Calculated properties

Within DFT (r2SCAN), a Ga atom (bonded to 4 O; to 5 O without the defect; 2.43 Å from the defect) at an O vacancy holding one H (charge +1; as H on metal; the missing O was bonded to 1 In and 3 Ga; nearest metals Ga at 2.0 Å, Ga at 2.3 Å, Ga at 2.4 Å, In at 2.5 Å and Ga at 3.7 Å) in InGaZnO₄ in the amorphous state (remark: such values missed their lab check; a learned potential made the glass) is found to have a nuclear quadrupole coupling constant C_Q of ⁷¹Ga of 31.7 MHz and an asymmetry η_Q of the quadrupole coupling tensor of 0.28.